Relaxed structures from a DFT study of a Ga vacancy near the interface of Al2O3 on As-terminated In0.5Ga0.5As(001)

They can include metastable forms and reference structures, such as a clean host or a free molecule. Learned potentials proposed many of the starting structures, and made any amorphous part.

A periodic cell (Al58As56Ga23H4In24O81, net moment 1 μB), relaxed in r2SCAN:
246
Lattice="11.849 0 0 0 11.7451 0 -0.5169 -0.4714 31.2563" pbc="T T T"
As 7.912 2.075 0.221
As 4.052 4.692 0.154
As 8.274 7.803 0.181
As 0.929 0.751 0.306
H 5.132 5.745 0.344
As 10.584 4.828 0.361
As 0.551 6.535 0.388
As 9.697 9.794 0.605
As 3.723 9.547 0.905
In 6.184 8.867 1.456
In 11.735 2.804 1.644
In 5.7 3.068 1.689
Ga 2.458 5.745 1.735
Ga 8.636 0.103 1.789
Ga 8.968 5.972 1.828
In 11.677 8.626 1.915
Ga 2.573 11.646 1.864
As 3.873 7.641 2.621
As 7.47 4.433 3.019
As 4.182 1.391 3.089
As 9.932 1.598 3.212
As 1.406 4.216 3.302
As 7.37 10.281 3.268
As 1.269 10.235 3.374
As 10.136 7.279 3.508
In 11.478 0.094 4.682
Ga 2.866 2.826 4.667
In 5.998 5.73 4.66
Ga 2.745 8.769 4.654
In 5.778 0.042 4.752
Ga 8.752 8.821 4.784
In 11.637 5.616 4.883
As 7.547 1.516 6.001
As 1.424 1.418 6.127
As 9.855 4.144 6.061
As 4.231 4.368 6.072
As 1.474 7.223 6.112
As 4.151 10.218 6.101
As 7.363 7.335 6.189
As 10.091 10.264 6.239
In 5.881 2.855 7.531
Ga 2.782 -0.068 7.583
Ga 8.641 -0.001 7.596
In 11.621 2.946 7.556
Ga 2.836 5.798 7.585
Ga 8.82 5.767 7.576
In -0.114 8.727 7.602
In 5.731 8.782 7.639
As 4.204 1.409 9.014
As 1.454 4.336 9.035
As 10.1 1.389 9.053
As 7.378 4.368 9.073
As 4.169 7.243 9.068
As 10.095 7.287 9.077
As 1.461 10.204 9.087
As 7.36 10.234 9.094
In -0.169 -0.068 10.528
Ga 2.822 2.875 10.485
Ga 8.754 2.869 10.489
In 11.668 5.769 10.522
Ga 2.804 8.691 10.533
Ga 8.731 8.764 10.55
In 5.776 -0.042 10.563
In 5.74 5.78 10.56
As 1.433 1.439 11.958
As 7.397 1.464 12.006
As 4.156 4.291 12.043
As 10.111 4.263 12.022
As 1.401 7.229 11.996
As 7.345 7.27 11.996
As 4.218 10.123 11.971
As 10.114 10.219 12.038
Ga 2.819 -0.1 13.286
Ga 8.692 5.751 13.392
Ga 8.783 0.027 13.463
In 5.819 2.885 13.544
Ga 2.701 5.721 13.467
In -0.164 8.7 13.505
In -0.136 2.838 13.569
In 5.785 8.692 13.569
As 4.164 1.288 14.785
As 1.466 10.294 14.808
As 4.041 7.161 14.917
As 9.998 7.175 14.874
As 7.445 10.309 14.882
As 7.347 4.457 15.048
As 10.157 1.383 15.123
As 1.413 4.288 15.127
Ga 8.811 8.817 16.313
Ga 2.878 8.891 16.269
In 5.647 -0.176 16.355
Ga 2.801 2.564 16.398
Ga 8.723 2.959 16.451
In 11.545 5.808 16.486
In -0.069 -0.197 16.598
In 5.539 5.754 16.564
As 0.784 8.002 17.493
As 6.611 7.994 17.518
H 8.442 0.35 17.723
As 7.337 1.39 17.747
As 2.135 0.625 17.784
As 4.567 3.549 17.759
As 10.674 9.498 17.924
As 4.703 9.63 17.871
As 9.998 4.515 18.246
H 1.119 7.724 18.946
Al 2.998 3.945 19.442
O 9.58 -0.264 19.75
O 1.394 4.65 19.769
O 6.87 5.88 19.833
Al -0.178 3.729 19.868
Al 6.91 7.822 19.916
O -0.017 1.938 19.978
Al 8.629 5.691 19.976
Al 1.566 1.041 20.089
Al 7.451 1.73 20.177
O 6.924 9.586 20.22
O 4.478 0.333 20.335
O 8.772 7.465 20.397
Al 10.386 1.027 20.503
O 9.121 2.313 20.53
Al 8.307 10.65 20.529
O 3.807 5.144 20.58
Al 5.591 10.793 20.604
O 2.732 2.494 20.675
O 6.084 2.777 20.712
Al 4.486 1.946 20.771
O 7.094 0.153 20.928
Al 5.465 5.723 20.883
Al 2.116 5.822 21.061
O 5.441 7.488 21.101
O 1.142 -0.142 21.289
O 2.619 7.497 21.438
O 11.132 3.845 21.597
O 8.726 4.936 21.609
O 0.372 6.369 21.629
Al 9.838 8.223 21.658
O -0.312 8.872 21.854
O 9.119 9.848 21.886
Al 9.324 3.303 22.022
Al 4.134 8.287 22.033
O 4.713 10.007 22.018
O 10.492 0.705 22.283
O 6.225 5.103 22.416
Al 1.066 7.831 22.42
Al 0.65 10.38 22.378
O 4.405 2.621 22.511
Al 6.166 3.302 22.468
O 1.977 4.741 22.521
Al 0.174 4.958 22.644
O 7.783 2.53 22.655
Al 2.698 3.167 22.725
Al 7.907 5.872 22.928
O 9.265 7.142 22.983
O 1.92 9.374 23.067
Al 9.733 10.828 23.219
Al 11.403 1.813 23.34
O 1.229 2.392 23.303
Al 4.777 10.939 23.581
O 5.88 0.704 23.75
O 10.092 2.97 23.681
O 4.089 7.689 23.746
O 11.402 10.693 23.831
O 8.458 -0.01 24.003
Al 7.462 1.448 24.013
O 3.519 0.467 24.132
O 1.208 7.283 24.13
O 7.078 7.037 24.242
O 6.097 3.112 24.323
O 11.433 5.134 24.332
Al 4.62 1.897 24.433
O 8.294 4.823 24.393
O 6.111 9.962 24.378
O 9.042 9.413 24.546
O 3.212 3.25 24.62
Al 8.797 7.692 24.617
Al 2.565 8.535 24.599
Al 5.386 7.159 24.81
Al 9.941 4.261 24.91
O 3.756 9.932 24.876
O -0.031 1.35 25.009
Al 7.693 10.422 24.954
Al 6.663 4.583 25.12
Al 1.523 2.344 25.206
O 5.105 5.448 25.284
Al 0.795 6.044 25.343
Al -0.133 -0.334 25.41
Al 3 -0.347 25.694
O 7.899 1.623 25.802
Al 3.588 4.568 25.806
O 2.46 5.851 25.944
O 9.593 6.922 25.922
Al 5.302 9.823 26.01
O 1.343 10.68 25.97
O 0.971 3.628 26.246
O 2.44 1.251 26.293
O 4.931 1.879 26.261
O 5.324 8.066 26.352
O 2.242 8.384 26.378
O 10.339 0.006 26.514
O 9.847 3.415 26.456
Al 9.521 1.626 26.612
O 7.081 10.275 26.595
Al 6.544 2.26 26.756
O 6.794 4.027 26.761
O 0.284 6.66 26.946
O 4.341 11.006 26.964
Al 10.559 7.533 27.226
O 11.157 9.214 27.29
O 3.509 3.783 27.44
Al 1.147 9.496 27.394
Al 3.497 1.964 27.541
Al 2.15 6.902 27.498
Al 1.098 3.583 27.983
Al 10.642 10.789 28.02
Al 5.195 7.557 28.074
O 3.838 6.449 28.246
Al 7.689 9.979 28.243
Al 9.684 3.663 28.317
O 8.408 8.417 28.261
O 6.876 1.915 28.41
O 9.371 1.89 28.384
Al 6.742 4.783 28.356
O 6.583 6.524 28.434
O 0.495 11.061 28.44
O 1.849 2.059 28.639
O 11.35 4.06 28.668
O 8.451 4.87 28.739
O 1.683 5.24 28.667
O 1.768 8.361 28.736
Al 4.726 11.127 28.725
O 9.044 11.072 28.722
O 10.303 6.716 28.791
O 4.426 1.252 28.917
O 4.664 9.034 28.905
Al 3.615 4.811 28.966
Al 8.431 6.823 29.027
O 6.52 11.059 29.054
Al 8.007 0.764 29.233
O 5.416 4.017 29.213
Al -0.091 5.72 29.244
Al 1.569 0.401 29.434
O 2.991 10.922 29.402
Al 5.665 2.272 29.7
Al 3.039 9.135 29.7
H 9.688 9.489 30.453

A periodic cell (Al58As56Ga23H4In24O81, charge +1), relaxed in r2SCAN:
246
Lattice="11.849 0 0 0 11.7451 0 -0.5169 -0.4714 31.2563" pbc="T T T"
As 4.042 4.717 0.148
As 0.528 6.553 0.215
As 8.281 7.866 0.182
As 0.891 0.766 0.317
As 7.924 2.031 0.253
As 10.54 4.847 0.275
H 5.117 5.771 0.354
As 9.64 9.892 0.724
As 3.673 9.576 0.912
In 0.224 3.031 1.363
In 6.11 8.772 1.413
In 5.695 3.083 1.634
Ga 2.394 5.8 1.658
Ga 8.966 5.99 1.808
In 11.687 8.608 1.821
Ga 2.543 11.655 1.902
Ga 8.448 0.112 2.05
As 3.759 7.675 2.584
As 4.183 1.396 3.049
As 7.416 4.496 2.966
As 1.434 4.267 3.31
As 7.243 10.09 3.301
As 1.154 10.285 3.362
As 10.16 7.288 3.461
As 9.289 1.702 3.869
Ga 2.87 2.796 4.644
In 5.974 5.769 4.622
Ga 2.648 8.802 4.637
In 11.331 0.138 4.721
In 5.674 11.65 4.676
Ga 8.74 8.745 4.802
In 11.601 5.626 4.874
As 7.621 1.271 5.838
As 4.247 4.347 6.013
As 1.41 1.394 6.084
As 9.883 4.149 6.084
As 1.496 7.171 6.091
As 4.098 10.167 6.115
As 7.367 7.281 6.209
As 10.149 10.131 6.242
In 5.986 2.888 7.404
Ga 2.78 -0.07 7.574
In 11.657 2.934 7.554
Ga 2.871 5.759 7.576
Ga 8.846 5.753 7.604
In -0.046 8.65 7.641
In 5.737 8.749 7.633
Ga 8.759 11.608 7.591
As 4.292 1.405 8.911
As 10.128 1.354 9.02
As 1.486 4.314 9.025
As 7.417 4.322 9.056
As 4.184 7.213 9.059
As 10.121 7.258 9.098
As 1.488 10.192 9.087
As 7.368 10.212 9.071
Ga 2.888 2.849 10.442
In -0.151 -0.094 10.531
In 5.79 -0.054 10.54
Ga 8.778 2.812 10.485
In -0.152 5.731 10.538
In 5.759 5.739 10.545
Ga 2.827 8.669 10.534
Ga 8.751 8.748 10.549
As 1.477 1.423 11.919
As 7.407 1.435 11.999
As 10.125 4.221 12.01
As 4.178 4.262 12.031
As 1.42 7.212 11.991
As 7.362 7.241 11.971
As 4.245 10.108 11.953
As 10.127 10.201 12.034
Ga 2.84 -0.121 13.274
Ga 8.709 5.725 13.381
Ga 8.797 0.004 13.466
In 5.838 2.863 13.548
Ga 2.719 5.697 13.461
In -0.148 8.678 13.504
In -0.102 2.808 13.555
In 5.805 8.667 13.556
As 4.173 1.271 14.781
As 1.477 10.284 14.793
As 4.059 7.143 14.902
As 10.01 7.152 14.863
As 7.455 10.286 14.875
As 7.359 4.443 15.042
As 10.175 1.366 15.111
As 1.426 4.27 15.117
In 5.657 -0.195 16.349
Ga 8.819 8.793 16.307
Ga 2.887 8.876 16.25
Ga 2.808 2.544 16.4
Ga 8.739 2.945 16.447
In 11.553 5.787 16.485
In -0.056 -0.215 16.592
In 5.548 5.739 16.565
As 0.795 7.985 17.479
As 6.616 7.981 17.518
H 8.449 0.338 17.722
As 7.345 1.379 17.739
As 2.138 0.611 17.788
As 4.56 3.545 17.767
As 10.682 9.478 17.912
As 4.702 9.615 17.858
As 10 4.508 18.253
H 1.137 7.712 18.931
Al 2.99 3.952 19.451
O 9.579 -0.271 19.75
O 1.385 4.652 19.79
O 6.859 5.879 19.848
Al -0.184 3.728 19.892
Al 6.899 7.817 19.921
O -0.019 1.937 19.985
Al 8.62 5.687 19.979
Al 1.564 1.039 20.091
Al 7.449 1.727 20.171
O 6.911 9.582 20.222
O 4.472 0.33 20.336
O 8.764 7.463 20.394
Al 10.382 1.022 20.5
O 9.117 2.308 20.536
Al 8.299 10.646 20.523
O 3.797 5.145 20.593
Al 5.584 10.791 20.612
O 2.729 2.496 20.68
O 6.084 2.773 20.714
Al 4.484 1.946 20.766
O 7.09 0.151 20.925
Al 5.453 5.724 20.897
Al 2.102 5.818 21.084
O 5.425 7.488 21.114
O 1.138 -0.144 21.294
O 2.594 7.493 21.462
O 11.135 3.83 21.629
O 8.72 4.926 21.611
O 0.356 6.352 21.673
Al 9.826 8.222 21.654
O -0.323 8.866 21.852
O 9.109 9.848 21.884
Al 9.32 3.295 22.032
Al 4.112 8.286 22.041
O 4.695 10.006 22.024
O 10.487 0.703 22.284
O 6.217 5.097 22.429
Al 1.038 7.822 22.448
Al 0.642 10.373 22.373
O 4.405 2.611 22.515
Al 6.162 3.295 22.47
O 1.984 4.745 22.547
O 7.779 2.528 22.666
Al 2.7 3.164 22.721
Al 0.18 4.94 22.692
Al 7.899 5.859 22.928
O 9.245 7.136 22.976
O 1.907 9.369 23.077
Al 9.731 10.844 23.201
Al 11.406 1.817 23.332
O 1.228 2.402 23.3
Al 4.762 10.937 23.583
O 10.086 2.96 23.7
O 5.876 0.695 23.761
O 4.062 7.689 23.76
O 11.391 10.678 23.828
O 8.452 -0.013 24.003
Al 7.457 1.446 24.023
O 3.51 0.463 24.149
O 1.142 7.315 24.184
O 6.089 3.108 24.332
O 7.064 7.022 24.262
Al 4.619 1.891 24.439
O 8.283 4.82 24.403
O 11.424 5.13 24.384
O 6.092 9.949 24.375
O 9.031 9.405 24.547
O 3.209 3.235 24.629
Al 8.792 7.686 24.607
Al 2.541 8.539 24.609
Al 5.369 7.16 24.813
Al 9.924 4.252 24.925
O 3.74 9.926 24.895
Al 7.68 10.412 24.929
O -0.01 1.329 24.99
Al 6.636 4.595 25.113
Al 1.531 2.324 25.209
O 5.067 5.452 25.286
Al -0.135 -0.345 25.4
Al 0.712 6.104 25.423
Al 2.994 -0.354 25.71
O 7.901 1.622 25.814
Al 3.544 4.572 25.801
O 9.636 6.941 25.9
O 2.394 5.845 25.971
Al 5.295 9.821 26.009
O 1.333 10.669 25.987
O 2.443 1.237 26.321
O 4.945 1.849 26.268
O 0.978 3.578 26.274
O 5.315 8.067 26.363
O 2.213 8.364 26.391
O 10.358 0.033 26.525
O 9.827 3.422 26.478
Al 9.518 1.639 26.626
O 7.084 10.261 26.58
Al 6.549 2.268 26.761
O 6.774 4.041 26.761
O 4.338 10.99 26.985
O 0.231 6.64 27.126
Al 10.337 7.671 27.311
O 11.151 9.252 27.315
O 3.543 3.772 27.428
Al 1.138 9.484 27.405
Al 3.529 1.956 27.536
Al 2.185 6.902 27.519
Al 1.104 3.553 28.002
Al 10.672 10.84 28.031
Al 5.191 7.57 28.082
O 8.526 8.395 28.143
O 3.857 6.447 28.25
Al 7.734 9.966 28.2
Al 9.682 3.667 28.347
Al 6.731 4.798 28.349
O 6.894 1.919 28.421
O 9.387 1.883 28.408
O 6.596 6.557 28.449
O 0.518 11.066 28.476
O 11.355 4.094 28.634
O 1.737 5.204 28.649
O 1.874 2.055 28.68
Al 4.749 11.122 28.737
O 9.065 11.059 28.725
O 8.429 4.866 28.755
O 10.23 6.724 28.817
O 1.786 8.368 28.753
O 4.453 1.25 28.928
Al 3.617 4.797 28.95
Al -0.06 5.821 28.95
O 4.669 9.037 28.934
Al 8.409 6.819 29.047
O 6.555 11.029 29.038
Al 8.009 0.745 29.24
O 5.422 4.026 29.225
Al 1.594 0.406 29.443
O 3.011 10.94 29.444
Al 5.686 2.281 29.704
Al 3.043 9.152 29.718
H 9.531 9.723 30.562

A periodic cell (Al58As56Ga23H4In24O81, charge +1), relaxed in r2SCAN:
246
Lattice="11.849 0 0 0 11.7451 0 -0.5169 -0.4714 31.2563" pbc="T T T"
As 7.908 2.059 0.217
As 4.062 4.706 0.158
As 0.557 6.54 0.233
As 8.265 7.851 0.175
As 0.946 0.772 0.315
As 10.591 4.835 0.307
H 5.131 5.768 0.355
As 9.713 9.815 0.626
As 3.721 9.553 0.927
In 6.182 8.909 1.46
In 11.735 2.827 1.617
In 5.699 3.076 1.675
Ga 2.414 5.768 1.673
Ga 8.632 0.114 1.796
Ga 8.982 5.973 1.786
In 11.719 8.572 1.848
Ga 2.564 11.65 1.886
As 3.846 7.632 2.626
As 7.49 4.436 2.997
As 4.183 1.406 3.092
As 9.935 1.621 3.207
As 1.398 4.239 3.274
As 7.368 10.301 3.284
As 1.243 10.217 3.361
As 10.137 7.29 3.471
Ga 2.854 2.848 4.646
In 5.992 5.749 4.617
Ga 2.731 8.767 4.646
In 11.472 0.099 4.665
In 5.774 0.066 4.759
In 11.623 5.621 4.848
Ga 8.763 8.832 4.767
As 7.568 1.555 5.983
As 4.228 4.389 6.048
As 1.421 1.425 6.11
As 9.846 4.149 6.055
As 1.456 7.222 6.104
As 4.141 10.228 6.086
As 7.356 7.345 6.161
As 10.088 10.276 6.232
In 5.859 2.869 7.511
In 11.613 2.943 7.545
Ga 2.775 -0.061 7.571
Ga 8.624 0.018 7.584
Ga 2.824 5.81 7.575
Ga 8.784 5.78 7.56
In -0.126 8.732 7.595
In 5.719 8.79 7.621
As 4.204 1.407 8.997
As 10.1 1.385 9.045
As 1.454 4.338 9.023
As 7.373 4.364 9.058
As 4.17 7.244 9.055
As 10.09 7.277 9.057
As 1.462 10.2 9.072
As 7.357 10.228 9.078
In -0.174 -0.075 10.52
Ga 2.819 2.876 10.472
Ga 8.75 2.868 10.479
In 11.656 5.767 10.514
Ga 2.8 8.694 10.526
Ga 8.72 8.756 10.534
In 5.77 -0.04 10.551
In 5.727 5.779 10.554
As 1.437 1.429 11.941
As 7.4 1.454 11.99
As 4.159 4.276 12.03
As 10.112 4.251 12.011
As 1.408 7.218 11.981
As 7.35 7.254 11.983
As 4.226 10.112 11.959
As 10.112 10.202 12.021
Ga 2.824 -0.101 13.274
Ga 8.691 5.737 13.387
Ga 8.78 0.017 13.452
In 5.822 2.874 13.539
Ga 2.698 5.705 13.457
In -0.172 8.689 13.496
In -0.139 2.826 13.559
In 5.784 8.68 13.562
As 4.169 1.278 14.777
As 1.476 10.278 14.786
As 4.045 7.139 14.897
As 10.001 7.157 14.865
As 7.449 10.295 14.87
As 7.35 4.442 15.042
As 10.155 1.369 15.11
As 1.409 4.274 15.115
Ga 2.883 8.874 16.247
Ga 8.806 8.8 16.305
In 5.645 -0.19 16.354
Ga 2.796 2.551 16.389
Ga 8.723 2.946 16.457
In 11.542 5.791 16.488
In -0.077 -0.214 16.586
In 5.535 5.738 16.558
As 0.786 7.991 17.475
As 6.609 7.978 17.51
H 8.439 0.338 17.724
As 7.334 1.378 17.75
As 2.13 0.606 17.765
As 4.551 3.546 17.752
As 4.693 9.608 17.848
As 10.672 9.484 17.909
As 9.996 4.505 18.251
H 1.131 7.728 18.928
Al 2.991 3.949 19.449
O 9.581 -0.267 19.743
O 1.386 4.652 19.785
O 6.855 5.882 19.839
Al -0.181 3.729 19.892
Al 6.897 7.82 19.917
O -0.018 1.938 19.976
Al 8.615 5.688 19.978
Al 1.562 1.036 20.078
Al 7.449 1.728 20.187
O 6.913 9.588 20.211
O 4.484 0.323 20.325
O 8.763 7.464 20.388
Al 10.385 1.024 20.5
O 9.12 2.312 20.532
Al 8.307 10.646 20.52
O 2.733 2.482 20.642
O 3.798 5.143 20.588
Al 5.597 10.795 20.63
O 6.073 2.769 20.712
Al 4.476 1.934 20.773
O 7.1 0.149 20.938
Al 5.451 5.727 20.894
Al 2.102 5.815 21.082
O 5.423 7.492 21.108
O 1.141 -0.151 21.277
O 2.596 7.49 21.456
O 11.135 3.835 21.625
O 8.717 4.927 21.607
O 0.357 6.352 21.671
Al 9.83 8.217 21.652
O -0.319 8.864 21.847
O 9.114 9.843 21.877
Al 9.321 3.298 22.03
Al 4.11 8.286 22.043
O 4.702 10.005 22.026
O 10.492 0.703 22.28
O 6.216 5.098 22.422
Al 1.041 7.821 22.448
Al 0.648 10.372 22.368
O 4.393 2.611 22.51
Al 6.156 3.295 22.468
O 1.983 4.744 22.545
O 7.776 2.527 22.653
Al 0.178 4.942 22.694
Al 2.702 3.174 22.761
Al 7.899 5.86 22.929
O 9.251 7.133 22.972
O 1.914 9.367 23.07
Al 9.733 10.829 23.205
Al 11.403 1.813 23.337
O 1.226 2.399 23.306
Al 4.766 10.933 23.588
O 5.878 0.697 23.746
O 10.085 2.962 23.696
O 4.064 7.684 23.756
O 11.398 10.678 23.822
O 8.455 -0.017 23.994
Al 7.461 1.442 24.011
O 3.514 0.457 24.145
O 1.141 7.317 24.184
O 6.087 3.107 24.323
O 7.069 7.026 24.253
Al 4.621 1.884 24.44
O 8.283 4.819 24.4
O 11.427 5.129 24.385
O 6.101 9.954 24.377
O 9.039 9.406 24.535
O 3.21 3.236 24.631
Al 8.8 7.685 24.605
Al 2.541 8.538 24.614
Al 5.372 7.155 24.809
Al 9.925 4.252 24.927
O 3.748 9.919 24.891
Al 7.689 10.412 24.933
O -0.017 1.325 24.994
Al 6.637 4.588 25.112
Al 1.523 2.317 25.22
O 5.071 5.448 25.281
Al -0.132 -0.354 25.402
Al 0.71 6.109 25.429
Al 2.999 -0.362 25.708
O 7.906 1.619 25.799
Al 3.547 4.573 25.808
O 9.646 6.944 25.898
O 2.393 5.841 25.969
Al 5.303 9.813 26.011
O 1.34 10.656 25.974
O 2.446 1.228 26.312
O 4.945 1.843 26.259
O 0.978 3.572 26.282
O 5.322 8.059 26.357
O 2.219 8.359 26.395
O 10.358 0.022 26.524
O 9.831 3.417 26.475
Al 9.523 1.633 26.62
O 7.097 10.249 26.582
Al 6.551 2.258 26.75
O 6.777 4.031 26.755
O 4.347 10.983 26.979
O 0.235 6.637 27.132
Al 10.338 7.667 27.321
O 11.158 9.247 27.325
O 3.551 3.768 27.426
Al 1.147 9.483 27.414
Al 3.523 1.951 27.537
Al 2.186 6.896 27.527
Al 1.107 3.547 28.011
Al 10.685 10.84 28.039
Al 5.199 7.557 28.077
O 8.532 8.382 28.143
O 3.864 6.435 28.245
Al 7.745 9.955 28.206
Al 6.736 4.784 28.346
O 6.896 1.904 28.402
O 9.392 1.875 28.401
Al 9.689 3.659 28.351
O 6.603 6.541 28.435
O 0.54 11.069 28.458
O 11.358 4.089 28.639
O 1.889 2.05 28.669
O 1.742 5.198 28.654
Al 4.756 11.111 28.733
O 9.072 11.054 28.727
O 8.432 4.851 28.755
O 10.232 6.714 28.824
O 1.798 8.36 28.759
O 4.455 1.238 28.915
O 4.684 9.024 28.926
Al 3.623 4.788 28.956
Al -0.057 5.813 28.971
O 6.563 11.022 29.037
Al 8.41 6.801 29.051
Al 8.015 0.742 29.228
O 5.427 4.012 29.22
O 3.03 10.921 29.441
Al 1.613 0.399 29.456
Al 5.687 2.266 29.69
Al 3.063 9.137 29.724
H 9.662 9.553 30.465

A periodic cell (Al58As56Ga23H4In24O81, charge +1), relaxed in r2SCAN:
246
Lattice="11.849 0 0 0 11.7451 0 -0.5169 -0.4714 31.2563" pbc="T T T"
As 0.926 0.69 0.237
As 4.067 4.687 0.191
As 7.933 1.991 0.256
As 8.125 7.605 0.303
As 10.655 4.767 0.395
H 5.184 5.696 0.414
As 0.651 6.449 0.504
As 3.474 9.277 0.635
As 9.645 9.519 0.701
In 0.04 2.754 1.552
In 5.628 2.889 1.59
In 5.803 8.643 1.555
Ga 2.635 11.381 1.6
Ga 8.542 11.604 1.645
Ga 2.579 5.669 1.94
Ga 9.054 5.843 1.905
In 11.662 8.41 2.081
As 4.1 1.228 2.992
As 10.125 1.259 3.008
As 7.313 4.378 3.067
As 4.193 7.137 3.192
As 7.287 10.085 3.207
As 1.381 10.067 3.322
As 1.372 4.098 3.374
As 10.155 7.002 3.732
As 7.911 2.038 3.785
Ga 2.836 2.645 4.629
In 5.635 11.564 4.621
In 5.674 5.65 4.746
Ga 2.784 8.564 4.69
In 11.623 11.588 4.715
Ga 8.697 8.681 4.763
In 11.594 5.24 5.199
As 7.295 1.303 6.095
As 1.412 7.107 6.146
As 4.074 10.129 6.144
As 1.399 1.331 6.15
As 4.09 4.18 6.168
As 7.253 7.229 6.163
As 10.043 10.153 6.202
In 11.636 3.159 7.266
Ga 8.767 -0.051 7.619
In 5.748 2.836 7.615
Ga 2.79 5.753 7.646
In -0.119 8.677 7.584
Ga 2.754 11.623 7.636
In 5.713 8.771 7.672
Ga 8.433 6.116 7.95
As 10.149 1.561 8.877
As 1.409 4.281 9.049
As 4.175 1.328 9.086
As 7.326 4.314 9.111
As 4.15 7.225 9.083
As 1.414 10.166 9.103
As 7.366 10.25 9.078
As 10.114 7.321 9.175
In 11.667 0.023 10.441
Ga 2.793 2.84 10.51
Ga 8.784 2.857 10.502
In 5.776 -0.088 10.618
In 11.673 5.707 10.573
In 5.694 5.801 10.624
Ga 2.779 8.665 10.556
Ga 8.71 8.825 10.617
As 1.405 1.431 11.974
As 7.401 1.464 11.994
As 1.379 7.219 12.006
As 7.331 7.288 12.013
As 4.198 10.091 11.99
As 10.126 10.306 12.005
As 10.088 4.249 12.054
As 4.128 4.269 12.056
Ga 2.804 -0.115 13.292
Ga 8.675 5.762 13.414
Ga 8.781 0.05 13.486
Ga 2.684 5.717 13.486
In -0.176 8.735 13.481
In -0.147 2.828 13.604
In 5.822 2.887 13.553
In 5.764 8.689 13.611
As 4.157 1.287 14.769
As 1.445 10.301 14.809
As 4.022 7.154 14.927
As 9.994 7.206 14.852
As 7.435 10.325 14.88
As 10.142 1.39 15.149
As 1.401 4.293 15.133
As 7.336 4.466 15.054
Ga 8.798 8.829 16.311
Ga 2.863 8.899 16.264
In 5.637 -0.16 16.364
Ga 2.803 2.565 16.396
Ga 8.714 2.977 16.476
In 11.536 5.833 16.476
In -0.075 -0.192 16.615
In 5.526 5.759 16.578
As 0.774 8.015 17.491
As 6.604 8.006 17.501
H 8.432 0.363 17.723
As 4.572 3.553 17.742
As 2.14 0.623 17.771
As 7.326 1.403 17.757
As 10.659 9.503 17.923
As 4.686 9.634 17.85
As 9.998 4.539 18.231
H 1.106 7.727 18.941
Al 3.012 3.961 19.434
O 9.6 -0.234 19.73
O 1.408 4.671 19.744
O 6.876 5.906 19.812
Al -0.165 3.756 19.853
Al 6.918 7.853 19.902
O -0.006 1.968 19.952
Al 8.631 5.72 19.968
Al 1.574 1.069 20.072
Al 7.459 1.76 20.191
O 6.938 9.624 20.186
O 4.511 0.356 20.316
O 8.773 7.493 20.394
Al 10.399 1.058 20.489
O 9.132 2.346 20.509
Al 8.33 10.678 20.512
O 2.746 2.507 20.643
O 3.82 5.167 20.561
Al 5.625 10.83 20.623
O 6.083 2.802 20.707
Al 4.491 1.963 20.78
O 7.124 0.179 20.942
Al 5.475 5.753 20.869
Al 2.128 5.845 21.039
O 5.453 7.521 21.076
O 1.144 -0.113 21.268
O 2.633 7.523 21.404
O 11.141 3.875 21.578
O 8.737 4.966 21.596
O 0.383 6.398 21.591
Al 9.846 8.25 21.655
O -0.305 8.902 21.837
O 9.128 9.875 21.872
Al 9.334 3.33 22.006
Al 4.144 8.32 22.006
O 4.738 10.037 22.015
O 10.495 0.743 22.268
O 6.237 5.136 22.4
Al 1.08 7.859 22.383
Al 0.657 10.41 22.36
O 4.405 2.657 22.507
Al 6.175 3.336 22.46
O 1.976 4.764 22.499
O 7.792 2.555 22.635
Al 0.175 4.999 22.621
Al 2.703 3.201 22.748
Al 7.922 5.904 22.918
O 9.291 7.165 22.985
O 1.934 9.402 23.031
Al 9.737 10.853 23.211
Al 11.405 1.839 23.336
O 1.237 2.407 23.31
Al 4.797 10.973 23.578
O 5.89 0.745 23.733
O 10.098 3.002 23.665
O 4.105 7.713 23.711
O 11.415 10.738 23.81
O 8.476 0.023 24.01
Al 7.472 1.478 24.004
O 3.534 0.505 24.117
O 1.234 7.294 24.083
O 7.092 7.067 24.218
O 6.115 3.146 24.311
O 11.44 5.17 24.313
Al 4.634 1.934 24.426
O 8.31 4.855 24.384
O 6.141 10.013 24.378
O 9.065 9.44 24.526
O 3.217 3.29 24.617
Al 8.811 7.719 24.62
Al 2.583 8.562 24.556
Al 5.397 7.178 24.777
O 3.77 9.957 24.849
Al 9.955 4.29 24.894
O -0.056 1.398 25.024
Al 7.725 10.447 24.969
Al 6.681 4.616 25.111
Al 1.516 2.379 25.21
O 5.119 5.472 25.265
Al 0.822 6.072 25.311
Al -0.137 -0.297 25.397
Al 3.017 -0.312 25.667
O 7.896 1.649 25.805
Al 3.606 4.604 25.803
O 2.479 5.887 25.935
O 1.349 10.726 25.937
O 9.557 6.966 25.966
Al 5.323 9.836 25.992
O 0.972 3.673 26.241
O 2.449 1.287 26.281
O 4.939 1.952 26.257
O 5.332 8.076 26.315
O 2.235 8.424 26.317
O 9.856 3.442 26.441
O 10.311 0.007 26.486
Al 9.534 1.645 26.583
O 7.121 10.233 26.607
Al 6.554 2.307 26.762
O 6.812 4.072 26.757
O 0.301 6.684 26.902
O 4.409 11.092 26.883
Al 10.596 7.521 27.24
O 11.143 9.221 27.276
Al 1.137 9.534 27.34
O 3.511 3.837 27.446
Al 3.498 2.017 27.526
Al 2.151 6.967 27.466
Al 1.096 3.632 27.977
Al 5.214 7.596 28.046
Al 10.621 10.796 27.997
O 3.835 6.508 28.246
Al 9.689 3.683 28.287
Al 7.684 9.997 28.279
O 9.377 1.905 28.359
O 6.896 2.01 28.435
Al 6.749 4.812 28.356
O 6.587 6.548 28.434
O 8.37 8.44 28.441
O 0.464 11.104 28.382
O 1.845 2.108 28.622
Al 4.746 11.195 28.646
O 11.346 4.08 28.687
O 1.679 5.27 28.701
O 1.773 8.421 28.659
O 9.051 11.084 28.744
O 8.46 4.877 28.767
O 10.338 6.729 28.832
O 4.708 9.134 28.788
O 4.443 1.314 28.893
Al 3.607 4.872 28.966
O 6.541 11.163 29.015
Al 8.434 6.814 29.101
Al 8.005 0.787 29.196
O 5.411 4.073 29.231
O 2.976 11.01 29.205
Al 1.552 0.433 29.347
Al -0.083 5.712 29.337
Al 3.062 9.243 29.585
Al 5.654 2.327 29.694
H 9.673 9.182 30.558
